First-principles data

NaGaGeSe2S2 (space group C2) by r2SCAN meta-GGA -> volume 25.9 A^3/atom
Rb3As (space group Fm-3m) by PBEsol0 -> volume 36.4 A^3/atom
Sc2MoGa5 (space group I4mm) by DFT (PBEsol) -> volume 16.3 A^3/atom
SrCuAs (space group P63/mmc) by TM -> volume 21.7 A^3/atom
LiHg2BSe4 (space group I-4), -1.5% biaxial strain in the (001) plane by PBE0 -> volume 22.6 A^3/atom
half-Heusler LuPtBi (space group F-43m) by DFT-LDA -> volume 23.0 A^3/atom
Ti4PtAg (space group P4/mmm) by BEEF-vdW -> volume 17.0 A^3/atom
AuCN (space group R3m) by PET-MAD-S 1.6+D3(BJ) (machine-learned potential) -> volume 19.2 A^3/atom
In2Ga2NSb3 (space group Cm), at p = 3 GPa by BLYP -> volume 27.7 A^3/atom
La2CuNiSb2 (space group P-6m2) by r2SCAN meta-GGA -> volume 24.4 A^3/atom
Cu5InTe (space group P4/mmm) by DFT (PBEsol) -> volume 15.5 A^3/atom
PdRuF6 (space group R-3), +0.5% equibiaxial strain in (0001) by SevenNet-0 (machine-learned potential) -> volume 14.3 A^3/atom
ZrTiW4Mo6 (space group C2/m) by HSE06 hybrid DFT -> volume 15.9 A^3/atom
LaNaOSe (space group P4/nmm) by MS1 -> volume 21.4 A^3/atom
VFeSb (space group F-43m) by r2SCAN meta-GGA -> volume 15.9 A^3/atom
YSc2AlN4 (space group Pm) by rMS-RPBEl -> volume 13.9 A^3/atom